At the HSE06 with spin–orbit coupling level, MgS/In0.125Ga0.875As on Ge(110) (remark: this method failed a lab check: barrier for electrons) shows a band offset CBM(In0.125Ga0.875As) − CBM(MgS) of -0.686 eV. At the r2SCAN+rVV10 level, HfN(100) covered by Mo(100) shows an interfacial work of separation of 5.94 J/m^2, a closest atomic contact across the interface of 2.18 Å and a Φ(Mo) − Φ(HfN) of 1.68 eV. According to r2SCAN+rVV10, BiFeO3(11-20) covered by Ba2MgWO6(110) has an interfacial work of separation of 2.36 J/m^2, a closest atomic contact across the interface of 2.01 Å and an interfacial dipole energy of -0.332 eV. According to r²SCAN, the GaAs(100)–In interface has an interfacial energy γ of 0.284 J/m^2. At the r2SCAN+rVV10 level, WC(11-20) covered by Cr3C(001), coincidence cell 3 shows an interfacial work of separation of 6.49 J/m^2, a closest atomic contact across the interface of 1.88 Å and a Φ(Cr3C) − Φ(WC) of -0.321 eV. According to r2SCAN+rVV10, MgSe2(100) covered by LaPt2(111) has a closest atomic contact across the interface of 2.56 Å and an interfacial dipole energy of -0.796 eV. At the r²SCAN level, YTa2N4 (space group Pnma, no. 62) shows a net spin moment of 0.0 μB/atom. According to r2SCAN+rVV10, BiGaO3(001) covered by Cu3TaSe4(110) has an interfacial work of separation of 0.712 J/m^2, a closest atomic contact across the interface of 1.88 Å and an interfacial dipole energy of 0.0538 eV. At the r2SCAN+rVV10 level, Sb(0001) deposited on MgF2(110) (remark: this method failed a lab check: a work of adhesion's change between two substrates) shows an interfacial work of separation of 0.240 J/m^2, a work of adhesion W_ad (at most 2γ_metal) of 0.244 J/m^2 and a θ_c of 101 degrees. According to r2SCAN+rVV10, Ge(111) covered by Ag(100), coincidence cell 3 (remark: this method failed a lab check: work of separation) has an interfacial work of separation of 1.97 J/m^2. At the HSE06 with spin–orbit coupling level, the junction between ZnCdSe (43.75% Zn) and Zn0.4375Cd0.3125Mg0.25Se0.625Te0.375, strained to InP (001) shows a band offset CBM(Zn0.4375Cd0.3125Mg0.25Se0.625Te0.375) − CBM(Zn0.4375Cd0.5625Se) of 0.498 eV, a band offset VBM(Zn0.4375Cd0.5625Se) − VBM(Zn0.4375Cd0.3125Mg0.25Se0.625Te0.375) of -0.375 eV, a calculated band gap of Zn0.4375Cd0.5625Se of 1.68 eV and a calculated band gap of Zn0.4375Cd0.3125Mg0.25Se0.625Te0.375 of 1.81 eV. At the r2SCAN+rVV10 level, I41/amd TbPO4(110) on Pm-3m BaSnO3(100) shows an interfacial work of separation of 0.986 J/m^2, a closest atomic contact across the interface of 2.09 Å and an interfacial dipole energy of 1.03 eV. At the r2SCAN+rVV10 level, MgRh2O4(111) covered by TcP3(100) shows an interfacial work of separation of 1.62 J/m^2, a closest atomic contact across the interface of 2.18 Å and an interfacial dipole energy of 1.14 eV. At the r2SCAN+rVV10 with HSE06 band edges level, a SrF2(111)/Cu3AsS4(010) junction shows a band offset VBM(SrF2) − VBM(Cu3AsS4) of -4.13 eV and a band offset CBM(SrF2) − CBM(Cu3AsS4) of 3.97 eV. According to r2SCAN+rVV10 with HSE06 band edges, a CdTe(100)/CdO(100) junction has a band offset VBM(CdTe) − VBM(CdO) of 0.880 eV and a band offset CBM(CdTe) − CBM(CdO) of 1.29 eV. According to HSE06 with spin–orbit coupling, the junction between In0.25Ga0.75As0.625Sb0.375 and AlSb, strained to InAs (001) has a band offset CBM(AlSb) − CBM(In0.25Ga0.75As0.625Sb0.375) of 1.01 eV, a band offset VBM(In0.25Ga0.75As0.625Sb0.375) − VBM(AlSb) of 0.213 eV, a calculated band gap of In0.25Ga0.75As0.625Sb0.375 of 0.192 eV and a calculated band gap of AlSb of 1.42 eV. At the r2SCAN+rVV10 level, Fm-3m Al(111) on Pnma GdAlO3(100) shows a closest atomic contact across the interface of 1.83 Å and an interfacial dipole energy of 0.711 eV. According to r2SCAN+rVV10, TiN(100) covered by LaTe(100) has an interfacial work of separation of 0.820 J/m^2, a closest atomic contact across the interface of 2.55 Å and a Φ(LaTe) − Φ(TiN) of 0.156 eV. According to HSE06 with spin–orbit coupling, the junction between AlSb and AlAsSb (75% Sb), strained to AlAs0.25Sb0.75 (110) has a band offset CBM(AlAs0.25Sb0.75) − CBM(AlSb) of 0.0279 eV, a band offset VBM(AlSb) − VBM(AlAs0.25Sb0.75) of 0.247 eV, a calculated band gap of AlSb of 1.20 eV and a calculated band gap of AlAs0.25Sb0.75 of 1.48 eV. According to r2SCAN+rVV10, Fm-3m VH2(110) on Pnma Sr3GeO(100) has a closest atomic contact across the interface of 2.25 Å and an interfacial dipole energy of 1.99 eV. At the r2SCAN+rVV10 with HSE06 band edges level, Ti(0001)/monolayer Bi2Te3 (remark: the sheet didn't stay whole; this method failed a lab check: a barrier's change between two contacts, against spectra) shows a barrier height Φ_Bp of 1.58 eV. According to r2SCAN+rVV10, P41212 SiO2(101) on R3m MoS2(0001) has an interfacial work of separation of 0.106 J/m^2, a closest atomic contact across the interface of 1.60 Å and an interfacial dipole energy of 0.650 eV. At the r2SCAN+rVV10 level, cubic HfO2(111) covered by Cr2AlC(0001) (remark: this method failed a lab check: work of separation) shows an interfacial work of separation of 2.11 J/m^2. According to r2SCAN+rVV10 with HSE06 band edges, a ZnWO4(110)/tetragonal ZrO2(001) junction has a band offset VBM(ZnWO4) − VBM(ZrO2) of 0.260 eV and a band offset CBM(ZnWO4) − CBM(ZrO2) of -1.08 eV.